{"compound": "intermediate in the aqueous cleavage of the Si-N bond of Si(SiH3)3-NHSiH3 (a cluster model of silicon-rich nitride) by water", "system": "3 further explicit waters, in pure water, associative path; at this point: adduct", "method": "B3LYP-D4/C-PCM", "Si-N distance (bond to the leaving group) [Å]": 1.814, "Si-O distance (new bond) [Å]": 1.834, "angle between the new bond and the bond to the leaving group [degrees]": 85}